Simulation summary

| compound | case | theory | remark | ¹⁷O quadrupolar coupling constant C_Q [MHz] |
|---|---|---|---|---|
| amorphous Ga-Zn-O with Ga:Zn = 5:1 | O atom (bonded to 2 Ga and 1 Zn at 1.84 to 2.02 Å), pristine, quenched model 6 | HSE06 on r2SCAN geometries | such values missed their lab check; a learned potential made the glass | 5.63 |